Ca3MnFe2O8 (P21, monoclinic)
functional: HSE06 hybrid DFT
sizes of the largest moments within atomic spheres (Fe): 3.93 μB
sizes of the largest moments within atomic spheres (Mn): 2.61 μB
sizes of the largest moments within atomic spheres (O): 0.16 μB

MgFe2(PO4)2 (P1, triclinic)
functional: HSE06 hybrid DFT
sizes of the largest moments within atomic spheres (Fe): 3.46 μB

K4Mn3F10 (I4/mmm, tetragonal)
functional: HSE06 hybrid DFT
sizes of the largest moments within atomic spheres (Mn): 4.24 μB

NiSbS (Pmn21, orthorhombic)
functional: HSE06 hybrid DFT
sizes of the largest moments within atomic spheres (Ni): 1.02 μB